Calculated properties

Formula	Space group	Case	Functional	Density of states N(E) averaged over approximately EF ± 0.4 eV [states/eV per atom]
intermetallic Zn₇Al	Fm-3m, #225	Hg(Al), on 1 of 4 sublattice sites	r²SCAN	0.301
B2 TiRu	Pm-3m	Mg substituting for Ru, 1 in 16	GGA-PBEsol	0.355